First-principles data

r2SCAN run on SrB6 (Pm-3m) finished: mass density = 3.44 g/cc, decomposition energy (negative if stable) = -254 meV/atom, atomisation energy per atom = 6.09 eV per atom, D(E_F) = 0.01 per eV per atom; vs measured: density 3.39 g/cm³ (288 K)